| Crystal | Symmetry | Case | Theory | Remark | Result |
|---|---|---|---|---|---|
| cubic BAs | F-43m | Fe on B's site | DD-RSH-CAM | this charge state isn't settled | d_NN(Fe–As) at q = +1 2.30 angstrom; off-centre displacement of the Fe atom at charge +1 0.07 angstrom; d_NN(Fe–As) at q = 0 2.29 angstrom; off-centre displacement of the Fe atom at charge 0 0.01 angstrom; d_NN(Fe–As) at q = -1 2.27 angstrom; off-centre displacement of the Fe atom at charge -1 0.01 angstrom |
| zinc blende InAs | - | Fe_In defect | DD-RSH-CAM | - | d_NN(Fe–As) at q = 0 2.49 angstrom; off-centre displacement of the Fe atom at charge 0 0.04 angstrom; d_NN(Fe–As) at q = -1 2.53 angstrom; off-centre displacement of the Fe atom at charge -1 0.06 angstrom |